{"formula": "a-GaZnO (Ga:Zn = 2:1)", "case": "48 Ga atoms, pristine structure from quench run 4", "xc": "r2SCAN meta-GGA", "remark": "not checked against measurements; a learned potential made the glass", "mean initial-state 1s binding energy of the 39 Ga atoms bound to 4 O minus that of all Ga atoms [eV]": -0.01, "mean initial-state 1s binding energy of the 9 Ga atoms bound to 5 O minus that of all Ga atoms [eV]": 0.06}